DFT results

According to r²SCAN, Pt$_{7}$Pb (I4/mmm, no. 139) has a formation energy of -0.02 eV atom⁻¹.
At the r2SCAN+rVV10 level, RbTl$_{2}$SbF$_{6}$ (P1, no. 1) shows a formation energy of -2.39 eV atom⁻¹.
At the GGA-PBEsol level, CaMnNi$_{2}$P$_{2}$ (P$\bar{3}$m1, no. 164) shows a formation energy of -0.73 eV atom⁻¹.
According to r²SCAN, the rubidium potassium iron oxide RbK2FeO5 (I4/mcm) has a formation energy of -1.41 eV atom⁻¹.
When SrH2 (α, PbCl2 type, Pnma) is measured, the formation enthalpy is -177 kJ/mol, or -0.611 eV/atom (298 K). According to r²SCAN, SrH2 (Fm-3m) has a formation energy of -0.63 eV atom⁻¹.
At the r²SCAN level, KCu(CN)$_{2}$ (C2/m, no. 12) shows a formation energy of -0.08 eV atom⁻¹.
At the r2SCAN+U level, K$_{7}$Mn$_{7}$Sb$_{3}$O$_{18}$ (P$\bar{1}$, no. 2) shows a formation energy of -1.87 eV atom⁻¹.
At the r²SCAN level, GeSi$_{2}$O$_{6}$ (I$\bar{4}$2m, no. 121) shows a formation energy of -2.56 eV atom⁻¹.
At the r²SCAN level, BaIrIn$_{2}$ (Cmcm, no. 63) (NM calculation) shows a formation energy of -0.50 eV atom⁻¹.
At the r²SCAN level, Ba$_{6}$MgIrZn (Immm, no. 71) (NM calculation) shows a formation energy of -0.09 eV atom⁻¹.
At the r²SCAN level, CuMnInTe$_{3}$ (Cm, no. 8) shows a formation energy of -0.42 eV atom⁻¹.
At the r²SCAN level, Sm$_{2}$CuIn$_{3}$ (Pmm2, no. 25) shows a formation energy of -0.53 eV atom⁻¹.
At the r2SCAN+rVV10 level, ScO(NH$_{2}$) (Pmmn, no. 59) shows a formation energy of -1.79 eV atom⁻¹.
According to r²SCAN, Sc6MgZnN2 (Fm-3m) has a formation energy of -0.99 eV atom⁻¹.
At the r2SCAN+rVV10 level, CsTcCl$_{6}$ (R$\bar{3}$, no. 148) shows a formation energy of -1.32 eV atom⁻¹.
According to r²SCAN, ZrNiSi (P$\bar{6}$2m, no. 189) has a formation energy of -0.85 eV atom⁻¹.